amorphous HfO2 with 6.7 OH per nm², reaction Hf(NO3)4 → Hf(NO3)3* + NO3* at a full inhibitor layer of aniline (bound by aniline + OH* → C6H6N* + H2O; 4.2 per nm²), less one molecule per cell,, 1.19 nm² cell, gas at 10 Pa | transition-state theory on r2SCAN+rVV10 (remark: not checked against measurements; from a constrained structure, not a true saddle; one patch of a glass that a learned potential made; the product can fall back, so it assumes a further step that takes 1 s; with estimated vibrations) | log₁₀ of the net reaction rate per surface site (s⁻¹) at 150 °C, side reactions ignored: -6.4 | log₁₀ of the net reaction rate per surface site (s⁻¹) at 250 °C, side reactions ignored: -8.2 | log₁₀ of the net reaction rate per surface site (s⁻¹) at 350 °C, side reactions ignored: -9.5
amorphous SiO2 surface with an OH density of 4.1 nm⁻², reaction O-H* + RuCpEt(CO)2 → O-Ru(C5H5)(CO)2* + C2H6 (RuCpEt(CO)2 = dicarbonyl(cyclopentadienyl)(ethyl)ruthenium) at a full inhibitor layer of acetic acid (bound by AcOH + OH* → C2H3O2* + H2O; 3.4 per nm²), less one molecule per cell,, surface cell area 1.45 nm² | ωB97M-V//r2SCAN+rVV10 (remark: not checked against measurements; one patch of a glass that a learned potential made; the slab has a lower form) | ΔE‡ relative to the separated reactants: 0.87 eV | energy barrier with respect to the adsorbed state: 1.67 eV | ΔETS = ETS(with inhibitor) − ETS(without inhibitor), best site on each surface: 0.81 eV | E(adsorbed products) − E(separated reactants): -0.88 eV | energy of the separated products relative to the separated reactants: -0.53 eV
bare (100) face of TiN, TiI4 adsorbed on a full inhibitor layer of butanethiol (bound by BuSH → C4H9S* + ½ H2; 5.6 per nm²), less one molecule per cell,, surface cell area 1.78 nm² | r2SCAN+rVV10 (remark: not checked against measurements; the reference layer relaxed to a lower form) | adsorption energy of the intact molecule, negative when bound: -0.60 eV